First-principles data

[r2SCAN meta-GGA] ZrTa2Pd9 [No. 139], C interstitial defect: binding energy of a single interstitial C atom = -0.99 eV, relaxation volume of one C interstitial = 8.3 Å³, net spin moment change of the simulation cell after inserting one carbon atom = 0.00 μ_B
[r2SCAN meta-GGA] Ta3SiC2 [No. 194], C self-interstitial: binding energy of a single interstitial C atom = 0.07 eV, relaxation volume of one C interstitial = 6.4 Å³, net spin moment change of the simulation cell after inserting one carbon atom = 0.00 μ_B
[r2SCAN+rVV10] Cd2Zn2Te3Se [No. 5], C interstitial defect (remark: with the framework broken): binding energy of a single interstitial C atom = -4.81 eV
[r2SCAN+rVV10] Ca3Pd4Bi8 [No. 55], C interstitial defect: binding energy of a single interstitial C atom = -3.30 eV, relaxation volume of one C interstitial = 14.4 Å³, net spin moment change of the simulation cell after inserting one carbon atom = 0.00 μ_B
[r2SCAN meta-GGA] La3Ni2Cu3 [No. 63], C interstitial defect: binding energy of a single interstitial C atom = -0.84 eV, relaxation volume of one C interstitial = 3.1 Å³, net spin moment change of the simulation cell after inserting one carbon atom = 0.00 μ_B
[r2SCAN meta-GGA] Zr3NbC4 [No. 166], C self-interstitial: binding energy of a single interstitial C atom = -3.14 eV, relaxation volume of one C interstitial = 9.6 Å³, net spin moment change of the simulation cell after inserting one carbon atom = 0.00 μ_B
[r2SCAN+rVV10] indium(III) phosphide, C interstitial defect: binding energy of a single interstitial C atom = -4.54 eV, relaxation volume of one C interstitial = 15.6 Å³, net spin moment change of the simulation cell after inserting one carbon atom = 2 μ_B
[r2SCAN meta-GGA] distorted-rutile niobium dioxide [No. 88], C interstitial defect (remark: with one O atom pushed out of its site): binding energy of a single interstitial C atom = -3.98 eV, relaxation volume of one C interstitial = 5.6 Å³
[r2SCAN meta-GGA] CaMg4Au2 [P42/mnm], interstitial C: binding energy of a single interstitial C atom = -2.06 eV, relaxation volume of one C interstitial = 5.8 Å³, net spin moment change of the simulation cell after inserting one carbon atom = 0.00 μ_B
[r2SCAN meta-GGA] ZnMoN2 [No. 186], C interstitial defect: binding energy of a single interstitial C atom = -3.68 eV, relaxation volume of one C interstitial = 10.4 Å³, net spin moment change of the simulation cell after inserting one carbon atom = 1.19 μ_B
[r2SCAN meta-GGA] Hf3Zr6O [No. 36], C interstitial defect: binding energy of a single interstitial C atom = 1.91 eV, relaxation volume of one C interstitial = 6.6 Å³, net spin moment change of the simulation cell after inserting one carbon atom = 0.00 μ_B
[r2SCAN meta-GGA] MnFeCo6 [No. 38], C interstitial defect: binding energy of a single interstitial C atom = -1.63 eV, relaxation volume of one C interstitial = 6.3 Å³, net spin moment change of the simulation cell after inserting one carbon atom = -1.62 μ_B
[BEEF-vdW] HfPd6Sn [P4/mmm], interstitial C: binding energy of a single interstitial C atom = -2.67 eV, relaxation volume of one C interstitial = 10.0 Å³, net spin moment change of the simulation cell after inserting one carbon atom = 0.00 μ_B
[r2SCAN meta-GGA] PbZr2O2 [No. 139], C interstitial defect: binding energy of a single interstitial C atom = -0.87 eV, relaxation volume of one C interstitial = 12.3 Å³, net spin moment change of the simulation cell after inserting one carbon atom = 0.64 μ_B
[r2SCAN meta-GGA] BaNi12B6 [No. 166], C interstitial defect: binding energy of a single interstitial C atom = -1.96 eV, relaxation volume of one C interstitial = 7.4 Å³, net spin moment change of the simulation cell after inserting one carbon atom = 0.00 μ_B
[r2SCAN meta-GGA] Co9Ge4B2 [No. 121], C interstitial defect: binding energy of a single interstitial C atom = -2.08 eV, relaxation volume of one C interstitial = 7.4 Å³, net spin moment change of the simulation cell after inserting one carbon atom = 1.28 μ_B